DFT results

WMoS2Se2 in Cm, sheet, 1 layer by PBE+D3(BJ) → ionization energy 5.4 eV